Crystal & Space group & Case & Method & Calculated direct gap Eg,dir [eV] \\
\hline
rock-salt magnesium monosulfide & Fm-3m & -1% biaxial strain in the (001) plane & LDA & 3.917 \\
Na3Li3Sb2 & P3m1 & - & GW (G₀W₀@PBEsol) & 1.520 \\